Calculated properties

formula; method; formation energy per atom [eV/atom]
double perovskite Ba2MgO6W; HSE06 hybrid DFT; -2.79